First-principles data

Crystal; Space group; System; Method; Remark; Result
Au1 Cu1 Sn2; P-3m1, #164; (10-10) slab, 3.7 Å film; RPBE; doubtful; density of states within about 0.2 eV of the Fermi level 0.614 states/eV per atom
LaAuO2; R-3m; (11-20) surface, 7.8 Å film; HSE03; -; calculated smallest direct gap 3.445 eV
Hf1 O6 Sn1 Sr2; I4/m, #87; (100) slab, 5.8 Å film; DFT (r2SCAN); -; ionization energy 5.61 eV
F4 Sn1; I4/mmm, #139; -; GLLB-SC; -; calculated smallest direct gap 6.989 eV
zinc-blende InP; -; neutral phosphorus vacancy, 32-atom cell; DFT (LDA); doubtful; "net spin moment of the cell 0.002 μB; largest spin moment on one atom 0.000 μB"
S1 Se5 Sn3; -; nanosheet; DFT (r2SCAN); doubtful; electron effective mass 0.33 electron masses
Cu3Au-type Ni3Mn; -; (111) slab, 4.0 Å film; MEAM (force field); -; surface energy 1.56 J/m²
MnW3Co2Ni2; Fmm2; -; DFT (PBEsol); doubtful: it includes the strain energy of another functional's geometry; energy of mixing from Mn2CoNi and W2CoNi in the Pmmm structure -15.89 meV/atom